Calculated properties

compound, system, method, Au-Cl separation at the saddle point (bond formed in the reaction) [angstrom], length of the shortest of 3 scissile Au-Cl bonds in the transition-state geometry [angstrom], length of the longest of 3 scissile Au-Cl bonds in the transition-state geometry [angstrom], lower bound for the TS imaginary mode (magnitude) [cm⁻¹]
Au(111) + 0.9 Cl nm⁻² (terrace), "etch step *Au + *Cl → AuCl(g) (the Au is an adatom, and takes Cl from the terrace), A = 1.16 nm² per surface cell", r2SCAN+rVV10, 3.11, 2.78, 5.08, 48